Formula; Space group; Case; Functional; Remark; Result
cubic Al3GaP4; P-43m, no. 215; Co substitutional on Ga, alloy with an ordered atomic arrangement; DFT-HSE06; this method missed its lab check on levels; "zero phonon line (electron capture at charge 0) 1.98 eV; relaxation energy (electron capture at charge 0) 0.19 eV; mean phonon energy (electron capture at charge 0) 40 meV; lower bound on the Huang Rhys factor (electron capture at charge 0) 4.8; classical barrier to nonradiative capture (electron capture at charge 0) 4.15 eV; emission peak if radiative (electron capture at charge 0) 1.79 eV"
aqueous-phase scission of the silicon–oxygen bond in SiF3-OSiH3 (a molecular model for SiO2) by the F⁻ ion; -; with 6 extra explicit water molecules and 1 M etchant, via an associative route; PBE0-D3(BJ)/SMD//B3LYP-D4; this method missed its lab check; Gibbs energy of the product complex relative to the separated reactants (25 °C) -29.3 kJ/mol
amorphous In-Ga-Zn oxide (In:Ga:Zn = 4:1:1); -; "In atom (bonded to 4 O; to 6 O without the defect; 2.99 Å from the defect) at interstitial H (charge -1; as a hydroxyl; nearest metals Zn at 2.5 Å, In at 2.5 Å, In at 2.7 Å, In at 2.8 Å and In at 3.0 Å)"; HSE06 on r²SCAN geometries; "such values missed their lab check, which had only other elements; a learned potential made the glass; metals trap two of the electrons, and in HSE06 such forms are almost never as stable as charge +1; includes a lasting rearrangement of the glass"; quadrupole coupling C_Q of ¹¹⁵In -346 MHz
In-Ga-Zn oxide (amorphous, 1:4:1 metal atomic ratio); -; "Ga atom (neighbours O at 1.79, 1.81 and 1.86 Å; H at 1.71 Å; nearest metal Zn at 3.05 Å; 1.71 Å from the defect) at an O vacancy holding one H (charge +1; as H on metal; the missing O was bonded to 1 In, 1 Ga and 1 Zn; nearest metals Ga at 1.9 Å, In at 2.1 Å, Zn at 2.2 Å, Ga at 3.5 Å and Zn at 3.6 Å)"; HSE06 ΔSCF on r²SCAN geometries; "not checked against measurements; a learned potential made the glass; without the cell's charged background, about 0.2 eV higher per unit of positive charge"; core-level Ga 2p binding-energy shift (relative to its element's mean in the defect-free film) 0.10 eV
C vacancy with added H near the interface of SiO2 on the polar faces of 4H-SiC; -; distance from interface 1 3.8 Å, within 4H-SiC, (0001) Si-face in contact with SiO2; HISS; "one site in one model; not checked against measurements"; passivation reaction energy (negative if exothermic) exchanging atoms with H2 molecules (Fermi level at mid-gap of 4H-SiC) -0.50 eV
pristine amorphous Al2O3 surface; -; ligand transfer O* + COCl2 → O-COCl* + Cl*, which hands Cl to a top Al atom (originally bonded to 3 O), 1.11 nm^2 surface supercell; r²SCAN+rVV10; "not checked against measurements; one patch of a glass that a learned potential made; the ligand ends on another atom"; reaction energy (from the separated reactants to the product) -2.23 eV
bare molybdenum (110) substrate; -; gain peak (mostly the Si-H stretch of SiH bonded to four Mo) in the infrared difference spectrum (after less before, reacting groups only, field normal to the surface, 20 cm-1 line width) of the step SiH2Cl* → SiH2* + Cl* (earlier: SiH2Cl2 dissociates at its bond to Cl), supercell cross-section 1.1 nm²; r²SCAN+rVV10; "such values missed their lab check in r2SCAN+rVV10; the product may have lower forms"; harmonic wavenumber 2178 cm-1
Ru(C6H6)(chd) adsorbed on Ru(10-15) precovered with 5.9 NH per nm²; -; 1.69 nm² cell, chd: 1,3-cyclohexadiene; optB88-vdW//rev-vdW-DF2; "the same calculation in rev-vdW-DF2 missed its lab check on clean surfaces; the layer rearranges into a higher form than its reference, and a lower one may exist; an adsorbate's ring lies on the surface, and has nearly left its metal; an adsorbed state may be short-lived; the search may have missed a lower arrangement of the layer"; change in adsorption energy from the clean surface (positive if weaker) 1.67 eV
amorphous In-Ga-O with In:Ga = 1:1; -; O atom (neighbours Ga at 1.89 Å (which has 5 O), In at 2.16 Å (6 O), In at 2.20 Å (6 O), In at 2.37 Å (5 O)), no defects, quench #8, broadening = 1 eV, energy calibrated to expt. ZnO peak; r²SCAN with a full core hole; "not checked against measurements; a learned potential made the glass"; "peak cross-section of the O K-edge absorption (1st of 2 peaks) 1.31 Mb; peak cross-section of the O K-edge absorption (2nd of 2 peaks) 0.79 Mb"
α-cristobalite SiO2(101) surface with 4.9 single silanol groups per nm²; -; "C atom (in C6H18N3V; bonded to 3 H and N; one of 6 alike) of the adsorbed product of the step O-H* + V(NMe2)4 → O-V(NMe2)3* + HNMe2, coverage 0.61 × 10¹⁴ cm⁻²"; r²SCAN ΔSCF on r²SCAN+rVV10 geometries; "not checked against measurements; the product may have lower forms"; "core-level C 1s binding-energy shift (relative to C bonded to 4 H in gaseous CH4) 0.11 eV; initial-state part of the C 1s shift (relative to C bonded to 4 H in gaseous CH4) 1.70 eV; final-state (screening) part of the C 1s shift (relative to C bonded to 4 H in gaseous CH4) -1.59 eV"
isolated V adatom on clean β-Mo2N(001); -; -; r²SCAN+rVV10; "this method missed its lab check on barriers; the slab's magnetism may be an artefact"; hopping diffusion barrier in the easiest direction 0.502 eV
cleavage of the Si–N bond of SiF2-NH in cyclic SiF2NH(SiH2NH)3, a cluster model for silicon nitride, by aqueous HF2⁻; -; with 3 extra explicit water molecules and 1 M etchant, via an associative route; LC-ωPBE-D3(BJ)/SMD//B3LYP-D4; "this method missed its lab check; the change with temperature is unreliable; ωB97M-V's Si-N barriers are far below those from measured etch rates"; log10 of the Eyring rate per bond in s⁻¹ (80 °C, 1 mol/L of etchant) 5.9
hydroxylated monoclinic HfO2(-111), with 2.3 terminal OH and 2.3 bridging OH per nm²; -; band of the antisymmetric deformation of CH3 bonded to S (2 modes per cell) at the reacting site after the step OH* + MeSO3H → O3SMe* + H2O, 1.3 nm² cell; r²SCAN+rVV10; "such values missed their lab check in r2SCAN+rVV10; the product may have lower forms"; "harmonic wavenumber (intensity-weighted mean) 1445 cm-1; harmonic wavenumber with D in place of H 1040 cm-1"
H_i point defect near the interface of a-La2O3 on a-HfO2; -; distance to interface 1 = 0.7 Å, in a-La2O3, CN(O) = 1 at q = +1, CN(Hf) = 1 and CN(La) = 2 at q = -1; DFT-HSE06; "one site in one model; shallow levels aren't counted; its depth differs with its charge"; "stable charge with the Fermi level at the VBM of amorphous La2O3 1 e; stable charge with the Fermi level at the CBM of amorphous La2O3 -1 e"
cubic GaAs; -; H-Ga pair (H_i–Ga_As), charge 0, spin 1/2, about Cs symmetry, nucleus: Ga with 1 H at 1.69 Å and 3 Ga at 2.37 to 2.57 Å, part of the defect and with the most spin; PBEsol on HSE06 geometries; -; net spin on the atom (in its Voronoi cell) 0.165 electrons
Si(110), with one H on each top Si atom; -; "surface Si atom (bonded to H and 2 Si, and to O of the adsorbate; 0.3 Å above the adsorbate-free surface's top heavy atom; one of 2 alike) beside reacted RuO4 (split into HO3Ru (with H from the slab, on Si) and O (on Si)), coverage 0.80 per nm²"; HSE06 ΔSCF on r²SCAN+rVV10 geometries; "its lab check passed, but had no case like this; other products may be lower"; "core-level Si 2p3/2 binding energy (from the vacuum level of the adsorbate-free surface, calibrated to one measured line) 104.58 eV; core-level Si 2p3/2 binding-energy shift (relative to the substrate's own line) 0.62 eV"
O vacancy with added NH near the interface of amorphous Al2O3 on amorphous SiO2; -; at a depth of 1.2 Å in amorphous Al2O3 from interface 1; TASK; "one site in one model; a metastable level in HSE06; the glass itself may hold the carrier; the passivant doesn't stay bonded at the defect; the same calculation in HSE06 missed its lab check"; "transition level above valence band of amorphous Al2O3 (+2/+1) 0.45 eV; transition level above valence band of amorphous Al2O3 (+1/0) 0.32 eV"
interstitial B at the coincidence interface of Si-terminated CoSi2(111) with Ta-terminated WC-type TaN(0001); -; one solute atom per 0.86 nm², matched at 7:12 surface cells, rotated by 10.9°, TaN strained by -2.2% and -2.2%; RPBE; "the same calculation in r2SCAN missed its lab check; an idealized interface, with no sites tried inside the TaN; it's nearly two separate defects in one place; on the faces it's nearly two separate defects; the conductor would break within itself first"; Rice-Wang change in the work of separation per solute atom (negative if embrittling) (solute on the CoSi2 fracture surface) 0.47 eV
non-crystalline CaMgSi2O6; -; reaction Si-O + HF → Si-F + H-O of one molecule with one Si-O bond, single typical site: bond length 1.65 Å, Si under attack with 4 O neighbors, departing O with 2 Si neighbors and a bond angle of 121°; PBE0-D3(BJ) on r²SCAN+rVV10 geometries; "the same calculation in r2SCAN+rVV10 missed its lab check on reaction energies; a learned potential made the glass; other bonds change too; the search is unsure in glasses with a metal"; reaction energy (from the free gas and the empty glass, negative if favourable) 0.24 eV
cubic AlOs; Pm-3m, no. 221; Sb diffusing by the vacancy mechanism, substitutional on the Os site, paired with an Os vacancy, chemical potentials limited by the elemental phases or spontaneous vacancy formation, competing compounds neglected; optB86b-vdW on r²SCAN geometries; "the same calculation in r2SCAN missed its lab check; an upper bound; diffusion in real samples may be far faster"; "activation energy of diffusion with equilibrium vacancies (Os-rich) 4.11 eV; activation energy of diffusion with equilibrium vacancies (Al-rich) 3.38 eV"
diamond-cubic Ge; Fd-3m, no. 227; Sb-As pair (Sb_Ge–As_Ge), most stable configuration of each charge state; DFT-r2SCAN; the pair may not be bound; "relaxation volume (charge +2, Fermi level at the valence band top) 17.4 Å³; relaxation volume (charge +2, Fermi level at the conduction band bottom) 32.3 Å³; slope of the formation energy with tensile biaxial strain in the (001) plane (charge +2, Fermi level at the valence band top) -101 meV/%; slope of the formation energy with tensile strain under uniaxial stress along [110] (charge +2, Fermi level at the valence band top, minimum over orientations) -51 meV/%; slope of the formation energy with tensile strain under uniaxial stress along [110] (charge +2, Fermi level at the valence band top, maximum over orientations) -49 meV/%"
otherwise H-covered cubic SiC(001)-2×1 (3C polytype); -; reaction SiH4(g) → SiH3* + H* (dissociative adsorption) at the two atoms of one dimer (bare Si and bare Si), periodic surface cell, 1.52 nm²; rev-vdW-DF2//r²SCAN+rVV10; not checked against measurements; "adsorption energy before reaction (negative if bound) -0.44 eV; reaction energy (from the separated reactants to the product) -2.78 eV"
trisilylamine adsorbed on GaN(0001), with NH2 on three in four of the top Ga atoms and NH3 on the rest; -; undissociated, 0.95 molecules/nm²; ωB97M-V//r²SCAN+rVV10; "not checked against measurements; the slab has an unscreened polarization field"; adsorption energy (negative if bound) -0.58 eV
gaseous SnF(hmds); -; name: (bis(trimethylsilyl)amido)fluorotin; ωB97M-V//ωB97X-D3(BJ); -; "change in the cation's energy on relaxing from the neutral's geometry -0.75 eV; change in the anion's energy on relaxing from the neutral's geometry -0.33 eV"